| crystal | symmetry | system | measured | functional | remark | electron effective mass [m_e] |
|---|---|---|---|---|---|---|
| rhombohedral BiScSeTe2 | R3m | - | - | MS2 | - | 0.53 |
| orthorhombic ordered CdSe0.25Te0.75 | Pmm2 | (100) plane strained biaxially by -4.5%, remaining dimensions unchanged | - | r2SCAN+rVV10 | - | 0.10 |
| Sr3AsSb | Pm-3m | at 2 GPa | - | DFT-PBEsol | doubtful: the gap is so narrow that the bands may be inverted | 0.04 |
| ZnAl2Se4 | I-4 | -1% uniaxial strain along [001] | - | DFT-r2SCAN | - | 0.22 |
| La2FeGaO6 | R-3 | - | - | DFT-PBE | doubtful | 3.51 |
| rhombohedral ordered In0.25Al0.75P0.5As0.5 | R3m | (0001) plane strained biaxially by -1.5% | - | DFT-PBEsol | - | 0.33 |
| tetragonal ordered Ba0.5Sr0.5TiO3 | I4mm | (001) plane strained biaxially by -2.4% | - | DFT-PBE | - | 0.63 |
| trigonal ordered Rb0.5Li0.5Te0.25Se0.75 | P3m1 | pressurized to 0.5 GPa | - | DFT-PBE | - | 0.42 |
| cubic Si | I-43m | pressurized to 1.5 GPa | Si (phase not stated) at ambient pressure: electron mass = 0.19 m_e (light electrons (smaller of two masses)) | DFT-PBE | - | 0.70 |
| Cd2V2O7 | C2/m | -2.4% biaxial strain in the (001) plane | - | DFT-PBEsol | doubtful | 1.57 |
| rhombohedral PbZnSeTe | R3m | - | - | GLLB-SC | - | 0.45 |
| Ca4Cl5F3 | P-43m | - | - | DFT-r2SCAN | - | 0.89 |
| hexagonal MoSeS | P-6m2 | - | - | RPBE | - | 0.67 |
| orthorhombic ordered Ba0.5Sr0.5ZrO3 | Amm2 | uniaxial [001] strain of +1.2% | - | AM05 | - | 0.53 |
| hexagonal ScInO3 | P63/mmc | - | - | mBJ | - | 0.46 |
| K2O6BrCl | R3m | +3.6% uniaxial strain along [1-100], other dimensions held | - | DFT-PBEsol | - | 1.05 |
| trigonal Mg2ZnO3 | P3m1 | (0001) plane strained biaxially by -2.4%, remaining dimensions unchanged | - | mBJ | - | 0.46 |
| tetragonal KRuSn2O6 | P4/mmm | - | - | SCAN | doubtful | 0.97 |
| hexagonal WS2 | P63/mmc | (0001) plane strained biaxially by +1.2% | - | PBE+D3(BJ) | - | 0.54 |
| monoclinic Cd5Pb3Te8 | Cm | in the Cd5Hg3Te8 lattice | - | DFT-PBE | - | 0.30 |
| monoclinic ordered Sn0.75Si0.25O2 | C2/m | (001) plane strained biaxially by -1% | - | DFT-r2SCAN | - | 0.26 |
| rhombohedral ordered YSc0.5Ga0.5N2 | R-3m | - | - | DFT-r2SCAN | - | 0.35 |
| CsPbBr2Cl | P4/mmm | +1.6% biaxial strain in the (100) plane, other dimensions held | - | DFT-PBEsol | - | 0.21 |
| orthorhombic Si2GeO6 | C222 | (001) plane strained biaxially by -2.4% | - | DFT-PBE | - | 0.54 |
| tetragonal ZnSnO2 | P4mm | - | - | revPBE+D3 | - | 0.50 |
| ordered As2Se1.5S1.5 | - | 2D sheet, uniaxial Δa/a_0 = +4%, with a the shortest lattice vector | - | GLLB-SC | - | 1.00 |
| rhombohedral ordered Ga0.8Al0.2As | R3m | in the Ga4AlP5 lattice | - | r2SCAN+rVV10 | - | 0.35 |
| baddeleyite TiO2 | - | - | TiO2 (anatase, I41/amd): electron mass = 1 m_e (smallest effective mass, slightly oxygen-deficient) | SCAN | doubtful | 2.01 |
| trigonal Na2CuClBr2 | P3m1 | - | - | PBE+D3(BJ) | - | 0.31 |
| tetragonal CaO2 | I4/mmm | - | - | DFT-PBEsol | - | 1.37 |
| tetragonal ordered Cd0.5Zn0.5Se | P-4m2 | (001) plane strained biaxially by +3% | - | AM05 | - | 0.07 |
| monoclinic ordered InGa0.5Al0.5O3 | Cm | (100) plane strained biaxially by +0.5% | - | DFT-PBE | - | 0.22 |